Task: estimate the HSE06 on r2SCAN geometries result for InAlP2 (P-4m2) with Te on 6.25% of the P sites (1.4×10²¹ cm⁻³) (ordered alloy, periodic array of neutral dopants, at the undoped r2SCAN lattice, no spin-orbit coupling) (remark: not checked against measurements).
Answer: energy of the conduction valley at 0.21 of the way from Γ to Z relative to the band edge in the undoped host 0.135 eV, change on doping in the energy of the conduction valley at 0.21 of the way from Γ to Z relative to the band edge 0.073 eV, energy of the conduction valley at R relative to the band edge in the undoped host 0.323 eV and change on doping in the energy of the conduction valley at R relative to the band edge 0.103 eV

Task: estimate the r2SCAN result for Sc on Nb's site in NbC in Fm-3m.
Answer: Bader charge on Sc 1.70 e, μ(Sc) 0 μ_B, trace of the relaxation volume tensor 1.2 Å^3 and shortest Sc-C interatomic distance 2.26 angstrom

Q: What does HSE06 give for the Hf–Ti complex (Hf_Al–Ti_Al) in wurtzite AlN in No. 186 (charge 0, spin 1, about C1 symmetry, nucleus: Al with 4 N at 1.87 to 1.90 Å, 5.32 Å from the atom with the most spin) (remark: the isotropic part lacks core polarization)?
A: The ²⁷Al principal hyperfine constant Aii (smallest in magnitude) is 8.04 MHz, the intermediate-magnitude principal component of A(²⁷Al) is 8.15 MHz and the aluminum-27 A-tensor principal value with the largest magnitude is 9.80 MHz.

Task: estimate the HSE06 ΔSCF on r2SCAN+rVV10 geometries result for a C atom (in C6H15InN; bonded to 3 H and In) of the adsorbed product of the step O-H* + InMe2(dmp) → O-InMe(dmp)* + CH4 (dmp = 3-dimethylaminopropyl) on hydroxylated wurtzite ZnO(0001), with 5.6 bridging OH per nm² (coverage 0.92 per nm²) (remark: its lab check passed, but had no case like this; the slab has an unscreened polarization field; the slab's own field lowers the top's lines by roughly 0.2 eV against the substrate's; the product may have lower forms).
Answer: C 1s BE (vs. E_vac of the adsorbate-free surface, one-point calibration to experiment) 287.27 eV

Task: estimate the rev-vdW-DF2 result for the AbC BcA-stacked HfSSe/ZrS₂ heterobilayer with HfSSe on top, ordered Se-Hf-S from the bottom (sites lettered from the bottom, anions in capitals, strained to a common lattice) (remark: not checked against measurements).
Answer: potential step ΔV (upper minus lower vacuum) 65.0 mV, rigid-layer shear mode frequency 10.9 cm⁻¹ and wavenumber of the rigid-layer breathing mode 33.8 cm⁻¹

Task: estimate the PBEsol result for 1/2⟨110⟩ edge dislocation with an S interstitial in Pd in No. 225 (Burgers vector 1/2⟨110⟩, line along ⟨112⟩, glide plane (111), one defect per 9.5 Å of line).
Answer: bulk value of the shortest S bond length 2.14 angstrom and Löwdin atomic charge on S (bulk) 0.34 e

Task: estimate the HSE06//r2SCAN+rVV10 result for the removal of one surface atom as NH3(g) on initially bare β-Si3N4(10-10), after adsorbing 6.8 HBr per nm² (1.32 nm² cell) (remark: not checked against measurements; a rebuilt layer, which a real surface needn't reach; an upper bound).
Answer: minimum removal energy over the sites sampled, any ligands coming from the surface 5.47 eV

Q: What does r2SCAN+rVV10 give for the band of the antisymmetric deformation of CH3 bonded to Si (6 modes per cell) at the reacting site after the step Ge-H* + SiMe3(NMe2) → Ge-SiMe3* + HNMe2 on (111) face of germanium with one hydrogen atom chemisorbed on each outermost atom (1.2 nm² cell) (remark: the product may have lower forms)?
A: The ω_harm (intensity-weighted mean) is 1449 cm⁻¹ and the harmonic frequency ω of the deuterated analog (D for H) is 1045 cm⁻¹.

Q: What does HSE06+D3(BJ) give for a W vacancy near the interface of amorphous HfO2 on monolayer WS2 (3.1 Å into the monolayer WS2 from interface 2, at a site bonded to 6 S) (remark: one site in one model; the carrier is trapped on other atoms nearby; this method missed its lab check)?
A: The effective electron correlation energy, U_eff, of the defect in charge state -1 is 0.58 eV and the effective electron correlation energy, U_eff, of the defect in charge state -2 is 0.52 eV.

Q: What does r2SCAN give for La- and V-codoped o-HfO₂ (Pca2₁), La at 6.25% and V at 6.25% of the cation sublattice (stress-free, one quasi-random Hf28La2V2O64 cell, uniform polarization reversal with the polar and spacer layers swapping roles) (remark: not checked against measurements)?
A: The ΔE between final and initial polarization states, E_final − E_initial, with dopants kept on their original sites is 2.8 meV per formula unit and the Psp (half the switching charge along c) is 40.2 μC/cm2.

Task: estimate the binary-encounter-Bethe (BEB) theory on G0W0 levels//ωB97X-D3(BJ) result for gaseous AlCl2(OSiH3) (name: dichloro(siloxo)aluminium) (remark: not checked against measurements).
Answer: Maxwellian-averaged ionization rate coefficient at an electron temperature of 2 eV 2e-16 m³/s, Maxwellian-averaged ionization rate coefficient at an electron temperature of 3 eV 2.2e-15 m³/s, Maxwellian-averaged ionization rate coefficient at an electron temperature of 5 eV 1.7e-14 m³/s and Maxwellian-averaged ionization rate coefficient at an electron temperature of 10 eV 9.9e-14 m³/s

Task: estimate the HSE06 result for O interstitial near the amorphous HfO₂/amorphous In₃GaZn₂O₈ interface (4.3 Å into the amorphous In3GaZn2O8 from interface 2, bonded to 1 In + 2 O at charge +2, bonded to 3 In + 1 Zn at charge -2) (remark: one site in one model).
Answer: net magnetic moment (spin only) in charge state -2 0.00 μ_B, O–In bond length, the shortest bond of the O atom, in charge state -2 2.072 angstrom and intrinsic atomic orbital (IAO) partial charge of O in charge state -2 -0.95 e

Q: What does LAK ΔSCF on r2SCAN geometries give for a Ga atom (neighbours O at 1.84, 1.87, 1.88 and 1.90 Å; nearest metal Ga at 2.96 Å) in a-In–Ga–Zn–O with cation ratio In:Ga:Zn = 2:3:1 (defect-free, quenched sample 4) (remark: not checked against measurements; a learned potential made the glass)?
A: The Ga 2p core-level shift (CLS) from the mean Ga binding energy in the pristine film is 0.39 eV.

Task: estimate the PBEsol with a finer k-mesh on r2SCAN+rVV10 geometries result for a shorted capacitor of polar (Pca21) Hf0.5Zr0.5O2 (001) on Ti-ended TiN(111) and under Nb-ended NbN(111) (8 cation planes thick, ordered alloy, rock-salt TiN and rock-salt NbN strained to fit the film, abrupt single-domain model, polarization counted from cubic fluorite, polarized away from the top interface) (remark: the same calculation in HSE06 missed its lab check; an electrode reconstructed; the film became distorted at an interface).
Answer: electron barrier height for polarization directed away from the interface 0.84 eV, n-type SBH (polarization into the interface) 0.30 eV, p-type SBH (polarization away from the interface) 3.17 eV and hole Schottky barrier height with polarization pointing toward the interface 3.71 eV

Task: estimate the LAK on r2SCAN geometries result for a Zn atom (bonded to 4 O at 1.93 to 1.99 Å) in a-In–Ga–Zn–O with cation ratio In:Ga:Zn = 4:1:1 (defect-free, quenched sample 7) (remark: such values missed their lab check; a learned potential made the glass; the sign means little, as η is near 1).
Answer: ⁶⁷Zn C_Q -15.4 MHz

Q: What does harmonic transition-state theory on RPBE//rev-vdW-DF2 give for N₂H₄(ads) → NH₂NH(ads) + H(ads) on acetylacetonate-covered Ir(111) (3.1 ligands/nm²) (1.61 nm² cell, acac: acetylacetonate) (remark: the layer has a lower arrangement that the search missed; the barrier may be too high, as the path starts above the reactants' lowest state; the search may have missed a lower arrangement of the layer; any barrier to entering the layer is left out)?
A: The log10(reaction probability per collision from the gas) at 300 °C, site blocking by the layer ignored is -13.7.

Task: estimate the rev-vdW-DF2 result for the band of the torsion of OH bonded to Hf (one mode per cell) at the reacting site before the step Hf-O-H* + GaMe3 → Hf-O-GaMe2* + CH4 (earlier: HfCl4 binds at O-H and loses Cl as HCl, then H2O replaces the grafted group's Cl with OH, releasing HCl (three times)) on low-cristobalite SiO₂(101) (single-silanol coverage: 4.9 nm⁻²) (1.6 nm² cell) (remark: not checked against measurements; less sure, as it couples to atoms that were held).
Answer: IR intensity per cell with the field normal to the surface 18 km/mol

Task: estimate the ωB97M-V/SMD//B3LYP-D4 result for the second transition state in the aqueous oxidation of the Si-Si bond of SiH(OSiH3)(SiH3)-SiH3 (a cluster model of silicon's native oxide) by H2O2 with F⁻ (3 further explicit waters, etchant at 1 mol/L, its parts already together, multistep oxidation; at this point: Si-O forms, Si-Si breaks, O-O breaks and H transfer).
Answer: Si–Si(leaving group) Wiberg bond index 0.77, partial charge on the central Si from IAO population analysis 0.91 e and IAO charge on the leaving Si 0.32 e

Task: estimate the r2SCAN result for P-4m2 GaAlAs₂ with 3.4×10²⁰ Cd atoms/cm³ occupying 3.12% of the Al positions (ordered alloy, periodic array of neutral dopants, at the undoped r2SCAN lattice, site symmetry -42m) (remark: not checked against measurements).
Answer: mean nearest-neighbour distance of cadmium 2.580 angstrom, displacement of the Cd atom from its ideal lattice site 0.00 angstrom and mean undoped-host bond length at the substitution site 2.454 angstrom

Q: What does r2SCAN + T-matrix and Boltzmann transport give for Ti in an interstitial position in 4H-SiC (4H polytype, charge +2, 2 unpaired electrons, no free-carrier scattering, 1e20 defects/cm³, averaged over directions) (remark: this method missed its lab check on dopants that give free carriers; the defect's scattering is probably a little low; leaves out scattering by the defect's spin or reorientation)?
A: The κL (300 K, massless defect, IFC perturbation only) is 274 W/m·K.

Task: estimate the PBEsol (partly with r2SCAN force constants) + T-matrix and Boltzmann transport result for a P-for-In substitution in GaInZnO₄ in No. 160 (ordered model, charge +2, no free-carrier scattering, 1e20 defects/cm³, averaged over directions) (remark: the same calculation in r2SCAN missed its lab check on dopants that give free carriers; the defect's scattering is probably a little low; the real, disordered material conducts heat much less well; probably a little high, from the phonon mesh).
Answer: extra thermal resistivity at T = 300 K 11 m K/kW

Task: estimate the HSE06 result for As interstitial migration in cubic Y₂O₃ (path: the lowest for long-range travel, charge +3) (remark: not checked against measurements).
Answer: lowest eigenvalue of the saddle-point elastic dipole tensor relative to the orientation-averaged ground state (positive for lattice expansion) -1.0 eV, middle principal value of the elastic dipole difference between the transition state and the orientational average of the ground state, positive for expansion 5.1 eV and largest principal value of the saddle-point elastic dipole tensor relative to the orientationally averaged ground-state dipole tensor (positive for lattice expansion) 13.8 eV

Q: What does CCSD(T)//ωB97X-D3(BJ) give for the gas-phase formation of Ti(PH₂)Cl₃ and HCl from TiCl₄ and PH₃ by protonolysis (remark: the same calculation in ωB97M-V missed its lab check on activation energies; its basis overbinds saddles with such heavy atoms, so the barrier is probably too low)?
A: The enthalpy of activation at 298 K (singlet pathway, from separated reactants) is 157.3 kJ/mol.

Task: estimate the r2SCAN result for the B–N complex (B_Si–N_O) in sinoite (Si₂N₂O) (charge +2, C1 symmetry, atom: the defect's N, with 1 N and 1 B as neighbours) (remark: the ground state's spin is unsure).
Answer: on-site IFC along the stiffest principal axis (rest of the lattice fixed) 55.1 eV/Å², on-site force constant along the intermediate principal axis (all other atoms fixed) 23.3 eV/Å² and self-force constant along the softest principal axis with the rest of the lattice frozen 10.9 eV/Å²

Q: What does r2SCAN+rVV10 give for a 2-atom Ta cluster on W(110), with half a layer of O in threefold hollows (2×1) (lowest form found, including any reaction with the surface) (remark: this method missed its lab check; it reacts with the surface, and a lower structure may well be missing)?
A: The average adatom–adatom binding energy per atom of the cluster, isolated-adatom reference (positive = attractive) is 1.00 eV, the energy per atom relative to the bulk metal is 0.24 eV and the average binding energy per atom of the supported cluster, free-atom reference (positive = bound) is 8.07 eV.

Q: What does LAK on r2SCAN geometries give for a Ga atom (bonded to 5 O at 1.88 to 2.07 Å) in amorphous Ga-Zn-O with Ga:Zn = 5:1 (defect-free, quenched sample 5) (remark: such values missed their lab check; a learned potential made the glass)?
A: The ⁷¹Ga quadrupolar coupling constant C_Q is 9.2 MHz.

Task: estimate the HSE06-D3(BJ)//r2SCAN+rVV10 result for the reaction Sb(CH3)3(g) → Sb(CH3)2* + CH3* (dissociative adsorption) at two atoms of one trimer (bare As and bare As) on clean InAs(111)B-2×2 (1.92 nm² cell) (remark: not checked against measurements; other bonds change too).
Answer: reaction energy relative to the separated reactants -0.21 eV

Task: estimate the PBE0-D3(BJ)//ωB97X-D3(BJ) result for the gas-phase abstraction dicarbonyl(ethylcyclopentadienyl)rhodium + OH → Rh(cyclo[C(CH₂CH₂)CHCHCHCH])(CO)₂ + H₂O (remark: the same calculation in ωB97M-V missed its lab check on transition metals' reaction enthalpies).
Answer: ΔH_rxn at 298 K -69.0 kJ/mol

Q: What does PBEsol on r2SCAN geometries give for Fe diffusing by the vacancy mechanism in TiSi₂ in No. 63 (on Ti's site, paired with a vacancy of Ti, axes a < c < b)?
A: The transition-state iron magnetic moment is 0 μ_B.

Q: What does LAK on r2SCAN geometries give for Cd-substituted GaAlAs₂ (P-4m2, 12.5% of the Al sublattice, dopant concentration 1.4×10²¹ cm⁻³) (ordered alloy, periodic array of neutral dopants, at the undoped r2SCAN lattice, no spin-orbit coupling) (remark: not checked against measurements)?
A: The number of delocalised holes introduced per dopant is 1.

Task: estimate the HSE06 result for Fe in an interstitial position in monoclinic HfO₂ (in its lowest form at each charge) (remark: the supercell may bias an open shell's anisotropy; not checked against measurements).
Answer: formation energy shift per percent of tensile biaxial (001) strain, q = +2, at EF = EV -115 meV/% and formation energy strain slope, uniaxial tension ∥ [100], q = +2, EF − E_VBM = 0 9 meV/%

Task: estimate the r2SCAN ΔSCF on HSE06 geometries result for an O atom (bonded to 3 Ga at 1.89 to 2.09 Å and 1 In at 2.41 Å; 2.3 Å from the defect's centre; 6.5 Å into the amorphous InGa3Zn2O8 from the interface) at an O vacancy (charge 0; 6.5 Å into the amorphous InGa3Zn2O8 from the interface) in a stack of amorphous Al₂O₃ on an amorphous InGa₃Zn₂O₈ substrate (remark: atoms' shifts narrowly missed their lab check; one small model of the interface).
Answer: O 1s core-level shift relative to the same atom in the defect-free structure -0.20 eV